compound; space group; system; functional; surface formation energy [J/m²]
ZnIn3As3Te(11-20) surface; R3m; -; r2SCAN+rVV10; 0.61
Os4AlSi3; Im-3m; (110) surface; PBEsol; 2.23
PbMgS2(10-17) surface; R-3m; -; r2SCAN; 0.39
Sc4Se3S2(101) surface; C2/m; -; r2SCAN+rVV10; 0.71